DFT results

Task: estimate the r²SCAN+rVV10//rev-vdW-DF2 result for the surface reaction CHC* → C2* + H* on aluminum-terminated D023-ZrAl3(110) (remark: not checked against measurements).
Answer: ΔE_rxn (species adsorbed separately) 0.37 eV

Task: estimate the r²SCAN+rVV10//rev-vdW-DF2 result for the reaction Rh(EtCp)(cod)* + O* → Rh(cyclo[C(CHCH3)CHCHCHCH])(cod)* + OH* on Rh(211) (cod: 1,5-cyclooctadiene) (remark: this method puts whole depositions too far uphill; an adsorbate's ring lies on the surface, and has nearly left its metal; a bond is so stretched that an adsorbate may be little more than its pieces; the slab's lower magnetic state isn't used).
Answer: ΔE_rxn (species adsorbed separately) -1.45 eV

Q: What does RPBE//r²SCAN+rVV10 give for the reaction InMe2* → InMe* + Me* (further dissociation; following InMe3 → InMe2* + Me*; the grafted In is bonded to one N of the surface) on bare TiN(100) (1.16 nm² cell) (remark: not checked against measurements; its electronic state is in doubt; the reference surface relaxed to a lower form)?
A: The reaction energy, E(products) − E(reactants) is -0.11 eV.

Task: estimate the r²SCAN+rVV10//rev-vdW-DF2 result for cleavage of chlorine from surface-bound AlH3Cl, with AlH3 and Cl both staying adsorbed, on NiAl(100) terminated by aluminum (remark: this method puts whole depositions too far uphill).
Answer: ΔE_rxn (species adsorbed separately) -0.16 eV

Q: What does RPBE//r²SCAN+rVV10 give for the etch step *RuF3 + *F → RuF4(g) (the Ru is an adatom, and takes F from the terrace) on RuAl(110) with 1.0 F per nm² on its terrace (1.00 nm² cell) (remark: not checked against measurements; its electronic state is in doubt; r2SCAN+rVV10's magnetism here may be an artefact)?
A: The reaction energy with the adsorbed products as the final state is 0.92 eV and the E_rxn to the adsorbed product (lowest-energy configuration found) is 0.62 eV.

Task: estimate the RPBE//rev-vdW-DF2 result for CH3CH2OH* → CH3CH2O* + H* on Ir(111) with 2.5 nm⁻² of preadsorbed N,N'-dimethylacetamidinate (1.61 nm² cell, Me-amd: N,N'-dimethylacetamidinate) (remark: not checked against measurements).
Answer: ΔE_rxn (species adsorbed separately) 0.51 eV

Task: estimate the rev-vdW-DF2 result for CuI* → Cu* + I*, θ-CuAl2(001), Al-terminated, 21.9 Cu·nm⁻² pre-adsorbed (simulation cell of 1.46 nm² in the surface plane) (remark: this method puts whole depositions too far uphill; the surface itself rearranges; the layer rearranges into a lower form than its reference; an adsorbed state may be short-lived; it may split as it lands; the layer has a lower arrangement that the search missed; the layer is metastable; the products may have a lower form, or attract).
Answer: ΔE_rxn (species adsorbed separately) 0.78 eV

Q: What does r²SCAN+rVV10//rev-vdW-DF2 give for the decomposition of adsorbed Al(CH3CH(CH2)CH3)(CH2CHCH2) to adsorbed Al(CH2CHCH2) and CH3CH(CH2)CH3 on aluminum-terminated Ni2Al3(10-11) (remark: this method puts whole depositions too far uphill)?
A: The ΔE_rxn (species adsorbed separately) is -0.12 eV.

Q: What does r²SCAN+rVV10//rev-vdW-DF2 give for SiFN(CH3)2* → SiN(CH3)2* + F* on Si-terminated ZrSi2(021) (c < a < b) (remark: not checked against measurements)?
A: The ΔE_rxn (species adsorbed separately) is -0.33 eV.

Task: estimate the rev-vdW-DF2 result for the surface reaction SiH2F_ads → SiH2_ads + F_ads on CoSi2(110), Co/Si termination (remark: not checked against measurements).
Answer: ΔE_rxn (species adsorbed separately) 0.22 eV